Calculated properties

Task: estimate the ωB97X-D3(BJ) result for gaseous SiH3(Me-amd) (name: (N,N'-dimethylacetamidinato)silane).
Answer: narrowest H–Si–N angle 83 deg, θ_max(H–Si–N) 160 deg and ∠N–Si–N 58 deg